Computed values

| formula | system | theory | remark | ground-state Bader charge of Al [e] | final-state partial charge on Al from Bader analysis, including the charge of the core hole [e] |
|---|---|---|---|---|---|
| amorphous Al2O3 with 7.2 F per nm² | surface Al atom (bonded to 6 O; 5.5 Å below the adsorbate-free surface's top heavy atom) beside reacted XeF2 (split into Xe (with no bond to the surface) and 2 × F (on Al)), coverage 0.90 per nm² | r2SCAN on r2SCAN+rVV10 geometries | one small patch, and a learned potential made the glass; the surface is metastable, as it has a lower form; other products may be lower | 2.52 | 2.97 |